First-principles data

Within LDA, WGe₃O₈ (No. 5) is found to have a volume per atom of 14 A^3/atom.
Within PBEsol, In₄SbAs₃ (No. 156) (biaxially strained by -0.8% in the (0001) plane) is found to have an a-axis lattice constant of 4.339 Å, a cell parameter along the c axis of 14.46 Å, a density of 5.677 g/cm3, a mean distance to the closest neighbouring atom of 2.656 Å, a distance from antimony to the closest atom in its first coordination shell of 2.744 Å and a first-shell Sb bond distance (max.) of 2.819 Å.
Within PBEsol, CsCl-type YCu is found to have an electronic DOS in a window of about ±0.2 eV centered on the Fermi energy of 0.583 states/eV per atom and an avg. Fermi velocity v_F of 5.838 10⁵ m/s.
Within PBE, TbCoHg (No. 62) is found to have a volume per atom of 20 A^3/atom.